crystal, space group, system, functional, vacuum work function [eV]
InCu4Ho(100), #216, Ho termination above 2 Cu, DFT-r2SCAN, 3.0
Sr2Au3Ga4Si, P-4m2, "(001) surface, ending in half a plane of Au over 2 Ga", DFT-r2SCAN, 4.5
NiW2B2(011), #71, WB termination above WB, DFT-r2SCAN, 4.2
Fe2Al3Si, Fd-3m, "(110) surface, ending in Fe over 2 Al", DFT-r2SCAN, 4.3